Within PBEsol, LaYAgZn (P4mm) is found to have a density of states N(E) averaged over approximately EF ± 0.2 eV of 0.978 states/eV per atom, a mean Fermi speed of 2.739 10⁵ m/s, a Voigt–Reuss–Hill shear modulus of 24.03 GPa, a VRH-averaged elastic modulus E of 63.90 GPa, an elastic tensor component C11 of 81.27 GPa and an elastic tensor component C12 of 51.45 GPa. Within r²SCAN, MgSnCu4 (F-43m) is found to have a calculated density of 7.726 g cm⁻³, a mean distance to the closest neighbouring atom of 2.607 Å, a cell parameter a of 6.990 Å and an average distance from the Sn site to its 16 nearest neighbors of 2.931 Å. Measurements on it find a = 7.044 Å (cubic, ordered Cu2Mg (C15) type, X-ray diffraction). KNa4CuO2Se (P4/mmm) (+3% uniaxial strain along [001], other dimensions held) was studied in r²SCAN, where its lowest Γ-point phonon frequency excluding acoustic modes (imaginary reported as negative) equals 70.06 cm-1, its average electronic part of the relative permittivity equals 3.330 and its static refractive index n(0) averaged over directions equals 1.825. Ga3AlSb3As (Cm) was studied in PBEsol, where its ΔEf equals -0.15 eV atom⁻¹.